Calculated properties

With GGA-PBE, we obtain for Pb<sub>2</sub>Os<sub>3</sub>Y (P6/mmm) (under 3 GPa) a mean atomic volume of 20 Å³/atom.

With GGA-PBE, we obtain for In<sub>2</sub>Sc<sub>3</sub>N<sub>5</sub> (I4/mmm) ((001) in-plane biaxial strain of -3%) a mean atomic volume of 12 Å³/atom.

Calculations on CaBa<sub>4</sub>O<sub>5</sub> (I4/mmm) ((100) in-plane biaxial strain of -1.6%) with GGA-PBE yield a calculated E<sub>g</sub> of 2.1 eV.

With GGA-PBEsol, we obtain for GeHfO<sub>4</sub> (P2<sub>1</sub>/m) (ε_[100] = +3%, uniaxial) an electron band mass of 0.66 m0.

Calculations on orthorhombic Ho-Tb-Fe-Sn compound HoTb2FeSn2 (Pnma) with GGA-PBE yield a mean atomic volume of 26 Å³/atom.

Calculations on Pb8SeTe7 (C2/m) (+1.6% uniaxial strain along [010]) with GGA-PBE yield a calculated lowest direct bandgap of 0.762 eV.

Calculations on wurtzite AlN ((0001) in-plane biaxial strain of +1.2%) with HSE06@PBE yield a calculated E<sub>g</sub> of 5.3 eV. Measurements on unstrained AlN (2H, P63mc) find a band gap of 6.2 eV (300 K).

With PBE+D3(BJ), we obtain for Na<sub>5</sub>Cl<sub>4</sub>Br (R-3m) ((0001) in-plane biaxial strain of +2.4%) a calculated lowest direct bandgap of 4.350 eV.